tetragonal TiWRu₃Co₃ (P4mm, no. 99), Ti(Co)⁰ defect (next to 6 Co, 2 Ru, 2 Ti and 2 W), supercell of 32 atoms / optPBE-vdW / electronic density of states near the Fermi level (within about 0.4 eV): 1.083 states/eV per atom
triclinic AgCu₃In (P1̄, no. 2), v(Cu)⁰ defect (site 3 of 4), supercell of 30 atoms / optPBE-vdW / electronic density of states near the Fermi level (within about 0.4 eV): 0.301 states/eV per atom
trigonal TaSn₂S₂Se₄ (P3m1, no. 156), v(Se)⁰ defect (site 2 of 4), supercell of 36 atoms / r2SCAN+D3(BJ) / electronic density of states near the Fermi level (within about 0.4 eV): 0.248 states/eV per atom
trigonal VTaCSi (P3̄m1, no. 164), N(C) defect (next to 6 V), 1 out of 8 / r2SCAN / electronic density of states near the Fermi level (within about 0.4 eV): 0.434 states/eV per atom
monoclinic Nb₂Pt₂Ag₃Pd₅ (Cm, no. 8) / PBEsol / electronic density of states near the Fermi level (within about 0.4 eV): 0.481 states/eV per atom / modulus of rigidity (Hill average): 79.23 GPa / aggregate Young's modulus Y (VRH): 209.5 GPa / maximum phonon frequency at Γ (simulation cell): 212.9 cm⁻¹ / mixing energy relative to NbPtPd₄ and NbPtAg₄ in the Cmmm structure: -42.00 meV atom⁻¹ / Voigt-Reuss-Hill Poisson ratio ν_VRH: 0.322
trigonal Ca₃Cu₂Zn₂Sb₄ (P3̄m1, no. 164), Cd(Zn) defect, 1 out of 6 / rev-vdW-DF2 (remark: doubtful: the average over energy may be far from the value at the Fermi level itself, and can even change the other way) / electronic density of states near the Fermi level (within about 0.4 eV): 0.145 states/eV per atom
Pt5S4Se3Te3 (P1), neutral S-on-Se antisite (site 3 of 3), 30-atom cell / r2SCAN+D3(BJ) / electronic density of states near the Fermi level (within about 0.4 eV): 0.225 states/eV per atom
tetragonal SrAl₁₂ (I4/mmm, no. 139) / rev-vdW-DF2 / electronic density of states near the Fermi level (within about 0.4 eV): 0.415 states/eV per atom
rhombohedral La₆RhCo (R3̄, no. 148), Ru(Rh) defect, 1 out of 4 / SOGGA / electronic density of states near the Fermi level (within about 0.4 eV): 1.136 states/eV per atom
monoclinic Ta₇WC₄ (Pm, no. 6) / PBEsol / electronic density of states near the Fermi level (within about 0.4 eV): 0.317 states/eV per atom
tetragonal W₄Ag (I4/m, no. 87) / BEEF-vdW / electronic density of states near the Fermi level (within about 0.4 eV): 0.836 states/eV per atom
monoclinic ZrSnS₂Se₂ (C2/m, no. 12) / v2-sregTM / electronic density of states near the Fermi level (within about 0.4 eV): 0.206 states/eV per atom
trigonal ordered GeS₀.₅Se₀.₅ (P3m1, no. 156), As(Se) defect, 1 out of 9 / vdW-DF-C09 / electronic density of states near the Fermi level (within about 0.4 eV): 0.098 states/eV per atom
MnFe5 (P6/mmm) / PBEsol / electronic density of states near the Fermi level (within about 0.4 eV): 1.505 states/eV per atom
orthorhombic ordered Si₄Sn₂.₅Ge₀.₅C (Amm2, no. 38) / PBEsol / electronic density of states near the Fermi level (within about 0.4 eV): 0.240 states/eV per atom
rhombohedral HfNb₄MoN₆ (R3, no. 146), C(N) defect (site 1 of 2), 1 out of 24 / HSE06 / electronic density of states near the Fermi level (within about 0.4 eV): 0.169 states/eV per atom
cubic ordered Ta₀.₅Nb₀.₅ (Fd3̄m, no. 227), Hf(Nb) defect, 1 out of 16 / r2SCAN / electronic density of states near the Fermi level (within about 0.4 eV): 1.356 states/eV per atom
tetragonal Ca₂CuN₂ (I4/mmm, no. 139), Cd(Cu) defect, 1 out of 9 / r2SCAN / electronic density of states near the Fermi level (within about 0.4 eV): 0.565 states/eV per atom
tetragonal AgGa₆ (P4/mmm, no. 123), v(Ga)⁰ defect (8-fold site), supercell of 28 atoms / PBEsol / electronic density of states near the Fermi level (within about 0.4 eV): 0.385 states/eV per atom
triclinic Sc₂Co₂Si (P1̄, no. 2) / r2SCAN / electronic density of states near the Fermi level (within about 0.4 eV): 0.798 states/eV per atom
Mn (I-43m) / r2SCAN (remark: doubtful) / electronic density of states near the Fermi level (within about 0.4 eV): 0.838 states/eV per atom / spin polarization near the Fermi level: -6.42 % / max. atomic spin moment ms: 4.247 μB; vs experimental value: ordered moment = 1.9 μB (α-Mn, for Mn, first of four inequivalent Mn sites)
Zr3IrCoNiAl3 (P3) / MS-B86bl / electronic density of states near the Fermi level (within about 0.4 eV): 0.534 states/eV per atom
hexagonal VSe₂ (P6̄m2, no. 187) / MS0 / electronic density of states near the Fermi level (within about 0.4 eV): 0.160 states/eV per atom / spin polarization near the Fermi level: 55.52 % / max. atomic spin moment ms: 1.182 μB
Mn2SnPb3 (Fmm2) / r2SCAN / electronic density of states near the Fermi level (within about 0.4 eV): 0.622 states/eV per atom / spin polarization near the Fermi level: -34.44 % / max. atomic spin moment ms: 3.657 μB
tetragonal SrLa₂Ag (P4mm, no. 99), Y(Sr) defect, 1 out of 8 / r2SCAN+SOC / electronic density of states near the Fermi level (within about 0.4 eV): 1.162 states/eV per atom
tetragonal Mo₂CrPtN (P4/mmm, no. 123) / r2SCAN+rVV10 / electronic density of states near the Fermi level (within about 0.4 eV): 0.728 states/eV per atom / spin polarization near the Fermi level: -0.11 % / max. atomic spin moment ms: 2.146 μB
trigonal Ta₄Nb₄CN₃ (P3m1, no. 156), C(N)⁰ defect (site 3 of 3), supercell of 48 atoms / PBEsol / electronic density of states near the Fermi level (within about 0.4 eV): 0.389 states/eV per atom
tetragonal Sr₂Zn₃SnGe₄ (P4̄m2, no. 115), Zn(Ge)⁰ defect (site 1 of 3), supercell of 30 atoms / r2SCAN / electronic density of states near the Fermi level (within about 0.4 eV): 0.255 states/eV per atom
InGeGaTe3 (Fmm2) / HSE06 / electronic density of states near the Fermi level (within about 0.4 eV): 0.288 states/eV per atom
tetragonal Hf₂GaBi₃ (P4̄m2, no. 115), v(Bi)⁰ defect (5-fold site), supercell of 24 atoms / r2SCAN+D3(BJ)-ATM / electronic density of states near the Fermi level (within about 0.4 eV): 0.446 states/eV per atom
IrCo2Ni (I-4m2) / PBEsol / electronic density of states near the Fermi level (within about 0.4 eV): 1.484 states/eV per atom / spin polarization near the Fermi level: -14.51 % / max. atomic spin moment ms: 1.498 μB
CdI2-type HfTe₂ / HSE06+D3(BJ) / electronic density of states near the Fermi level (within about 0.4 eV): 0.170 states/eV per atom